Computed values

transition-state theory on optB88-vdW//r2SCAN+rVV10 run on clean Ru(0001) surface, reaction HfCl4 → HfCl3* + Cl* at a full inhibitor layer of butylamine (bound by BuNH2 → C4H10N* + ½ H2; 2.5 per nm²), 1.57 nm² cell, gas at 10 Pa (remark: not checked against measurements; the inhibitors move aside, over an unknown barrier; with estimated vibrations) finished: common logarithm of the net per-site reaction rate in s⁻¹ at 150 °C, competition from other reactions ignored = 4.2, common logarithm of the net per-site reaction rate in s⁻¹ at 250 °C, competition from other reactions ignored = 3.2, common logarithm of the net per-site reaction rate in s⁻¹ at 350 °C, competition from other reactions ignored = 0.6
transition-state theory on HSE06-D3(BJ)//r2SCAN+rVV10 run on amorphous Al₂O₃ with 7.2 OH/nm², reaction AlMe3 → AlMe2* + Me* (AlMe3 = trimethylaluminium), 1.11 nm² cell, gas at 10 Pa (remark: r2SCAN+rVV10 missed its lab check on sticking probabilities; includes a surface proton's move; one patch of a glass that a learned potential made; other bonds change too; the product can fall back, so it assumes a further step that takes 1 s; the slab has a lower form; with estimated vibrations) finished: common logarithm of the net per-site reaction rate in s⁻¹ at 150 °C, competition from other reactions ignored = -0.3, common logarithm of the net per-site reaction rate in s⁻¹ at 250 °C, competition from other reactions ignored = -0.5, common logarithm of the net per-site reaction rate in s⁻¹ at 350 °C, competition from other reactions ignored = -0.8, common logarithm of the net per-site reaction rate in s⁻¹ at 450 °C, competition from other reactions ignored = -2.5